When Sc2In2AlGaN6 [Pmm2] (1 + 1 superlattice) is calculated with PET-MAD-S 1.6+D3(BJ) (machine-learned potential), the atomic volume is 10.8 Å^3/atom.
We ran EAM (force field) on WMoNi6 [P-6m2] and found that its highest zone-center phonon frequency of the computed cell is 294.0 1/cm.
We ran LDA (VWN) on a 2D sheet of Ti2Te2P (two monolayers in the same orientation, tellurium above phosphorus) and found that its density of states within about 0.2 eV of the Fermi energy is 0.473 states/eV per atom.
We ran PBEsol on ordered Na0.5Li0.5Se [P63/mmc] and found that its electron effective mass m* is 0.28 m0.
We ran r²SCAN on Sc2TaNbO8 [Cmmm] (2 + 2 superlattice) and found that its E_f is -3.37 eV atom⁻¹.
We ran r²SCAN on Ba2TaSnO6 [P4/mmm] (m/n superlattice, m = 1, n = 1) (remark: doubtful: it includes the strain energy of another functional's geometry) and found that its E_f is -2.80 eV atom⁻¹.
When ordered Ba0.5Sr0.5TiO3 [P4/mmm] (m/n superlattice, m = 1, n = 1) is calculated with PBE, the electron effective mass m* is 0.58 m0.
When ordered In0.5Ga0.25Al0.25As0.5P0.5 [Pmm2] (m/n superlattice, m = 3, n = 3) is calculated with LDA, the atomic volume is 23.5 Å^3/atom.